DFT results

| Crystal | Symmetry | System | Functional | Remark | Substitution energy [eV] |
|---|---|---|---|---|---|
| SnSi7 | P-43m, #215 | In-on-Si substitution (next to 4 Si), site fraction 1/28 | PBEsol | doubtful | 0.83 |